MgPd4In3 (I4/mmm); r²SCAN; ε″ (interband, 0.5 eV): 25; ε″ (interband, 0.75 eV): 7.6; ε″ (interband, 1 eV): 3.2; ε″ (interband, 1.25 eV): 1.8; ε″ (interband, 1.5 eV): 1.3; ε″ (interband, 2 eV): 2.7
La2YGaO (P4/mmm); r²SCAN; ε″ (interband, 0.5 eV): 18; ε″ (interband, 0.75 eV): 31; ε″ (interband, 1 eV): 25; ε″ (interband, 1.25 eV): 29; ε″ (interband, 1.5 eV): 34; ε″ (interband, 2 eV): 17
La2SI2 (R-3m); r²SCAN+rVV10; ε″ (interband, 3 eV): 2.5; ε″ (interband, 5 eV): 5.5
Rh2SnBi (Pmc21); r²SCAN; ε″ (interband, 3 eV): 14; ε″ (interband, 5 eV): 11
Cs2BaOs3O12 (R-3m); r²SCAN; ε″ (interband, 3 eV): 12; ε″ (interband, 5 eV): 1.6
SrScPt (P4/nmm); r²SCAN; ε″ (interband, 3 eV): 4.9; ε″ (interband, 5 eV): 7.9
YZr4S8 (R-3m); r²SCAN; ε″ (interband, 0.5 eV): 9.6; ε″ (interband, 0.75 eV): 7.1; ε″ (interband, 1 eV): 1.6; ε″ (interband, 1.25 eV): 0.61; ε″ (interband, 1.5 eV): 0.45; ε″ (interband, 2 eV): 0.44
TbCd3 (P6_3/mmc); r²SCAN; ε″ (interband, 3 eV): 9.7; ε″ (interband, 5 eV): 6.8
Ti2CoZn2 (I4/mmm); r²SCAN; ε″ (interband, 0.5 eV): 49; ε″ (interband, 0.75 eV): 41; ε″ (interband, 1 eV): 35; ε″ (interband, 1.25 eV): 31; ε″ (interband, 1.5 eV): 25; ε″ (interband, 2 eV): 22
Mg2PtGa8 (P4/mmm); r²SCAN; ε″ (interband, 3 eV): 13; ε″ (interband, 5 eV): 3.5
Ni8As (I4/mmm); r²SCAN; ε″ (interband, 0.5 eV): 105; ε″ (interband, 0.75 eV): 65; ε″ (interband, 1 eV): 48; ε″ (interband, 1.25 eV): 41; ε″ (interband, 1.5 eV): 34; ε″ (interband, 2 eV): 21
Ba2Au3Sn4Ge (P-4m2); r²SCAN; ε″ (interband, 3 eV): 12; ε″ (interband, 5 eV): 5.7
NbCoRhIn (F-43m); r²SCAN; ε″ (interband, 3 eV): 26; ε″ (interband, 5 eV): 11
MoSb (P4/nmm); r²SCAN+rVV10; ε″ (interband, 0.5 eV): 1.6; ε″ (interband, 0.75 eV): 6.0; ε″ (interband, 1 eV): 13; ε″ (interband, 1.25 eV): 20; ε″ (interband, 1.5 eV): 29; ε″ (interband, 2 eV): 33
ScZrCoRu (P4mm); r²SCAN; ε″ (interband, 3 eV): 18; ε″ (interband, 5 eV): 14
Ca2Pt4InSb3 (P-4m2); r²SCAN; ε″ (interband, 3 eV): 8.8; ε″ (interband, 5 eV): 6.8